Simulation summary

Formula & Space group & System & Functional & Result \\
\hline
C2F4 & P21/c & at 4 GPa & HSE06+D3 & calculated lowest direct bandgap 6.912 eV \\
Cs₂NiTeO₆ & P-3m1 & - & evGW@r²SCAN & calculated lowest direct bandgap 5.243 eV \\
Ag4C4N4Te3S & Pm & +3% biaxial strain in the (001) plane & GW (G0W0@HSE06) & calculated lowest direct bandgap 3.297 eV; median photon energy of the optical transitions 7.164 eV \\
C₁₀H₂Cl₂O₂S₂ & P2₁/c & at a pressure of 8 GPa & vdW-DF-cx & calculated lowest direct bandgap 0.194 eV \\